Calculated properties

hcp Co (P63/mmc), Ge on Co's site by DFT-PBEsol -> local magnetic moment on the solute atom -0.1 μB, difference in total spin moment between the defective and perfect supercells, M(defect) − M(perfect) -3.4 μB